r2SCAN meta-GGA run on monoclinic Cs3Yb(SO4)3(010) surface [Cc], terminated by Cs (out of CsO), with O (out of CsO) and Cs beneath finished: filled surface states above valence top = 0.16 eV, tensile surface stress averaged over directions = 0.0 N/m
r2SCAN meta-GGA run on trigonal BaZn3(BO3)2F2(10-10) surface [P-3], terminated by a half layer of BaZn, with O beneath finished: filled surface states above valence top = 0.26 eV, empty surface states below conduction bottom = 0.13 eV, tensile surface stress averaged over directions = 0.1 N/m
r2SCAN meta-GGA run on monoclinic LaP7(001) surface [P2_1/c], P-terminated, with P, P and P beneath finished: filled surface states above valence top = 0.61 eV, tensile surface stress averaged over directions = 1.2 N/m
r2SCAN meta-GGA run on orthorhombic SrMgO2(101) surface [Pnma], Mg-terminated, with O beneath finished: filled surface states above valence top = 0.37 eV, empty surface states below conduction bottom = 1.06 eV, tensile surface stress averaged over directions = -0.1 N/m
r2SCAN meta-GGA run on hexagonal SrAs2O6(10-11) surface [P6_3/mcm], O-terminated, with O and As beneath finished: filled surface states above valence top = 0.58 eV, tensile surface stress averaged over directions = 1.0 N/m
r2SCAN meta-GGA run on Mg2Ta2O7 [P-1], (001) surface, ending in half a plane of O over O and Mg finished: filled surface states above valence top = 0.49 eV, tensile surface stress averaged over directions = 1.1 N/m
r2SCAN meta-GGA run on LaScTeO6 [P-31c], (10-12) surface, ending in O over 2 O finished: filled surface states above valence top = 0.49 eV, empty surface states below conduction bottom = 0.79 eV, tensile surface stress averaged over directions = 1.0 N/m
r2SCAN meta-GGA run on monoclinic BaMoO3(SeO3) [P2_1/c], (011) slab, O-terminated, with a half layer of O and O beneath finished: filled surface states above valence top = 0.32 eV, tensile surface stress averaged over directions = -0.1 N/m
r2SCAN+rVV10 run on triclinic C26H22Bi2Br6S4(-113) surface [P-1], terminated by Br (out of H4Br), with H, H2S, 4 H (out of H4Br) and 2 C beneath finished: filled surface states above valence top = 0.44 eV, empty surface states below conduction bottom = 0.21 eV, tensile surface stress averaged over directions = 0.1 N/m
r2SCAN+U run on trigonal MnPdTeO6(10-12) surface [P-31c], terminated by 2 O, with 2 O and PdTe beneath finished: filled surface states above valence top = 0.44 eV, empty surface states below conduction bottom = 0.32 eV, tensile surface stress averaged over directions = 1.9 N/m
r2SCAN meta-GGA run on double perovskite Pb2MgTeO6(100) surface [Fm-3m], terminated by a half layer of Pb2O2, with MgTeO4 beneath finished: filled surface states above valence top = 0.35 eV, tensile surface stress averaged over directions = 1.5 N/m
r2SCAN meta-GGA run on trigonal BaCa(CO3)2(0001) surface [P321], terminated by a half layer of Ca, with CO3 beneath finished: filled surface states above valence top = 0.46 eV, tensile surface stress averaged over directions = 0.1 N/m
r2SCAN meta-GGA run on CaRuO4 [Pbcn], (111) surface, ending in half a plane of O over O, half a plane of O and 2 O finished: filled surface states above valence top = 0.38 eV, tensile surface stress averaged over directions = 1.2 N/m
r2SCAN meta-GGA run on rhombohedral NaAsF6(0001) surface, terminated by a half layer of Na, with 3 F beneath finished: filled surface states above valence top = 0.46 eV, tensile surface stress averaged over directions = -0.6 N/m
r2SCAN+rVV10 run on tetragonal VMoO5(201) surface [P4/n], O-terminated, with O (out of VO2), VO (out of VO2) and O beneath finished: filled surface states above valence top = 0.26 eV, tensile surface stress averaged over directions = 0.7 N/m
r2SCAN meta-GGA run on monoclinic AlVO4(001) surface [C2/m], terminated by 2 O, with Al beneath finished: filled surface states above valence top = 0.16 eV, tensile surface stress averaged over directions = 4.3 N/m